DFT results

According to DFT-r2SCAN, the (101̄0) surface of Ni₂Pd (P3̄m1) (6.9 Å film) has a density of states N(E) averaged over approximately EF ± 0.2 eV of 1.054 states/eV per atom, a spin polarization P close to the Fermi level of -69.85 % and a maximum site-projected spin moment of 0.939 μ_B.